First-principles data

Crystal, Space group, Case, Theory, Remark, ²⁷Al isotropic hyperfine coupling constant [MHz], ²⁷Al anisotropic hyperfine constant b (A∥ = a + 2b) [MHz]
θ-Al2O3, "C2/m, no. 12", "Hf-vacancy pair (Hf_{Al}–v_{O}), charge 0, spin 1/2, on the Al site with 6 O at a mean 1.93 Å and the O site with 3 Al at a mean 1.79 Å, about Cs symmetry, nucleus: Al with 6 O at 1.86 to 2.02 Å, 3.21 Å from the atom with the most spin, mean of 2 alike", r²SCAN on HSE06 geometries, the isotropic part lacks core polarization, 10.9, 0.67
AlN, -, "B-Li pair (B_{Al}–Li_{Al}), charge -1, spin 1/2, about C1 symmetry, nucleus: Al with 4 N at 1.88 to 1.93 Å, 4.31 Å from the atom with the most spin", DD-PBE0 on HSE06 geometries, the isotropic part lacks core polarization, 9.17, 2.75